When rock-salt lanthanum monosulfide [Fm-3m, No. 225] (at 2 GPa) is calculated with r2SCAN+D4, the density of states within about 0.2 eV of the Fermi level is 0.531 states/eV per atom and the mean Fermi velocity is 7.468 10⁵ m/s.

When LaRu3Si2 [P6/mmm, No. 191] (+4.5% (0001) biaxial strain, out-of-plane dimension fixed) is calculated with r2SCAN, the density of states within about 0.2 eV of the Fermi level is 0.837 states/eV per atom.

We ran PBEsol on MoIr [P-3m1, No. 164] (at the lattice parameters of RuIr) and found that its density of states within about 0.2 eV of the Fermi level is 0.815 states/eV per atom, its mean Fermi velocity is 4.814 10⁵ m/s, its Drude plasma energy (mean over directions) is 6.834 eV, its Drude plasma energy (in the basal plane) is 7.414 eV, its Drude plasma energy (along c) is 5.493 eV and its resistivity times mean free path, ρλ (mean over directions) is 6.268 10⁻¹⁶ Ω m².

We ran PBEsol on WGe2 [I4/mmm] (at 1.5 GPa) and found that its density of states within about 0.2 eV of the Fermi level is 0.279 states/eV per atom and its mean Fermi velocity is 4.658 10⁵ m/s.